compound & space group & system & method & remark & result \\
\hline
MoSeTe & Pnma & nanosheet, 1 layer thick & r2SCAN+rVV10 & - & work function Φ 4.74 eV \\
Mo-Co compound MoCo3 & Pm-3m & (111)-oriented surface, t_film = 4.1 Å & DFT-r2SCAN & doubtful: it includes the strain energy of another functional's geometry & specific surface energy 2.42 J/m^2 \\
Fe-Co-Ni compound FeCoNi & - & thin film exposing the (001) face, thickness t ≈ 12 Å (ordered-cell indices), Mo substitution at the outermost Fe sites & BLYP & - & net magnetization 0.95 μB per atom \\
Be5Zr & P6/mmm & neutral Be vacancy (8-fold site), 54-atom cell & DFT-r2SCAN & - & average outward relaxation of the first-neighbor shell around the defect 0.030 angstrom; max. displacement of host atoms 0.078 angstrom \\
ordered ZnS0.8Se0.2 & Cm & neutral point defect V_S (site 4 of 4), pure-element reservoirs, 30-atom supercell & MACE-MPA-0 (machine-learned potential) & - & defect formation energy 3.81 eV \\
WMoSe3Te & P3m1 & In substituting for W, 1 in 4 & PBE+D3(BJ) & - & energy of substitution 3.45 eV \\
melilite-type La2Si3N4O3 & - & - & DFT-PBEsol & - & calculated bandgap energy 2.84 eV \\
titanium chromium antimonide (TiCrSb2) & P-3m1 & (10-10)-oriented surface, t_film = 7.0 Å & PW91 & - & electronic DOS in a window of about ±0.2 eV centered on the Fermi energy 0.631 states/eV per atom; spin polarization ratio near the Fermi energy -5.78 %; maximum site-projected spin moment 3.048 μB \\